[PBEsol on HSE06 geometries] 4H-SiC (No. 186), Ge-F pair (Ge_Si–F_C), 4H polytype, charge 0, spin 1/2, on the hexagonal site of Si and the quasi-cubic site of C, about C1 symmetry, nucleus: C with 4 Si at 1.83 to 1.88 Å, 1.83 Å from the atom with the most spin: ¹³C isotropic hyperfine parameter a_iso = 23.6 MHz, ¹³C anisotropic hyperfine parameter b (A∥ = a + 2b) = 2.25 MHz, spin-up minus spin-down electron count in the atom's Voronoi cell = 0.033 electrons
[r²SCAN on HSE06 geometries] C (No. 227), Tc on a lattice site (Tc_C), charge 0, spin 1/2, about D2d symmetry, nucleus: C with 3 C at 1.50 to 1.51 Å and 1 Tc at 1.83 Å, 1.83 Å from the atom with the most spin, mean of 4 alike (remark: in a test radical the isotropic part was over 25% off the all-electron value): ¹³C isotropic hyperfine parameter a_iso = -13.4 MHz, ¹³C anisotropic hyperfine parameter b (A∥ = a + 2b) = 0.72 MHz